DFT results

rhombohedral magnesium thioaluminate (R-3m, rhombohedral); ensemble Monte Carlo (on r²SCAN's valleys corrected by HSE06); drop in electron drift velocity from its peak to its value at twice the peak field: 14 %; electron v_d,max: 1.452 10⁷ cm/s; applied field needed to bring electrons to 90% of their highest drift velocity: 370 kV/cm; electron mobility parallel to the electric field (Monte Carlo): 80 cm2/V·s; mean electron energy ⟨E⟩ (F = 100 kV/cm): 0.047 eV; mean electron velocity over the first 50 nm of travel (E = 100 kV/cm): 0.59 10⁷ cm/s
tetragonal Ga2GeS (I-42d, tetragonal); ensemble Monte Carlo (on r²SCAN's valleys corrected by HSE06); drop in electron drift velocity from its peak to its value at twice the peak field: 27 %; electron v_d,max: 1.88 10⁷ cm/s; applied field needed to bring electrons to 90% of their highest drift velocity: 7.1 kV/cm; electron mobility parallel to the electric field (Monte Carlo): 3400 cm2/V·s; field strength at which the electron drift velocity v_d peaks: 9.9 kV/cm; mean electron energy ⟨E⟩ (F = 100 kV/cm): 0.653 eV
orthorhombic AlCuSeS (I212121, orthorhombic); ensemble Monte Carlo (on r²SCAN's valleys corrected by HSE06); drop in electron drift velocity from its peak to its value at twice the peak field: 14 %; electron v_d,max: 1.472 10⁷ cm/s; applied field needed to bring electrons to 90% of their highest drift velocity: 36 kV/cm; electron mobility parallel to the electric field (Monte Carlo): 730 cm2/V·s; mean electron energy ⟨E⟩ (F = 100 kV/cm): 0.324 eV; mean electron velocity over the first 50 nm of travel (E = 100 kV/cm): 1.88 10⁷ cm/s
tetragonal Sn2CdMgAs4 (I-4, tetragonal); ensemble Monte Carlo (on r²SCAN's valleys corrected by HSE06); drop in electron drift velocity from its peak to its value at twice the peak field: 31 %; electron v_d,max: 2.23 10⁷ cm/s; applied field needed to bring electrons to 90% of their highest drift velocity: 3.3 kV/cm; electron mobility parallel to the electric field (Monte Carlo): 8200 cm2/V·s; field strength at which the electron drift velocity v_d peaks: 4.7 kV/cm; mean electron velocity over the first 50 nm of travel (E = 100 kV/cm): 5.59 10⁷ cm/s